{"formula": "UFrCl6", "sg": "R-3m, No. 166", "xc": "r²SCAN+U", "average Fr Bader charge [e]": 0.92, "average U Bader charge [e]": 2.54, "average Cl Bader charge [e]": -0.58}
{"formula": "Eu2CmTaO6", "sg": "P21/c, No. 14", "xc": "r²SCAN", "magnitude of the spin contribution to the europium magnetic moment in the presence of SOC [Bohr magnetons]": 6.62, "Cm-site μ_spin magnitude (incl. SO coupling) [Bohr magnetons]": 0.94, "net spin moment with SOC [μB per formula unit]": 14.86}
{"formula": "Ag2O2F3", "sg": "P-1, No. 2", "xc": "r²SCAN", "ΔE_f [eV/atom]": -0.84}
{"formula": "Pd4Mg3Ca2", "sg": "Cmce, No. 64", "xc": "r²SCAN", "absorption cross section per unit volume of a small sphere in water from 400 to 700 nm [μm²/μm³]": 30, "absorption cross section per unit volume of a small sphere in water from 700 to 1350 nm [μm²/μm³]": 4.5}